Computed values

reaction Mo(N(CH3)2)4* → Mo(CH3NCH2)(N(CH3)2)3* + H* on Mo(321) precovered with 10.8 H per nm², simulation cell of 1.67 nm² in the surface plane; RPBE//rev-vdW-DF2 (remark: the barrier may be too low, as DFT didn't follow the whole path); saddle-point energy with respect to the gaseous reactant 1.15 eV; transition-state energy relative to that on the clean surface, both referenced to the gas phase 1.53 eV
HCOOH* dissociation to CHOH* and O* on the Ru(10-15) surface with 1.8 preadsorbed EtCp ligands per nm², simulation cell of 1.69 nm² in the surface plane; optB88-vdW//rev-vdW-DF2 (remark: the same calculation in rev-vdW-DF2 missed its lab check on clean surfaces' barriers; any barrier to entering the layer is left out); saddle-point energy with respect to the gaseous reactant -0.51 eV
reaction (CH3)2NNH2* → N(CH3)2* + NH2* on Rh(111) precovered with 2.5 Me-amd per nm², 1.57 nm² cell, Me-amd: N,N'-dimethylacetamidinate; RPBE//rev-vdW-DF2 (remark: any barrier to entering the layer is left out); saddle-point energy with respect to the gaseous reactant 1.50 eV